H_{O} (site 2 of 4) in YTiSi2O7 [C2] (4.76% H doping) was studied in DFT-HSE06, where its calculated largest Eg near the Fermi energy equals 2.652 eV, its calculated HOMO-LUMO energy gap ΔEHL equals 1.569 eV, its total magnetization of the cell equals 4 μ_B and its largest atomic spin magnetic moment equals 1.309 μ_B.
Fe_{Al} in Cu2Sb-type MnAlGe (1 out of 8) was studied in DFT-HSE06 (remark: doubtful: it includes the strain energy of another functional's geometry), where its substitutional energy equals 0.6 eV.
Within rVV10, As_{Bi} (site 1 of 2) in monoclinic BaBiO3 [C2/m] (25% As doping) (remark: doubtful) is found to have a calculated largest Eg near the Fermi energy of 1.010 eV.
Within EV93, a (11-20) slab of Hg2Zn2SeTe3 [P3m1] (4.4 Å thick layer) is found to have an EA of 3.1 eV.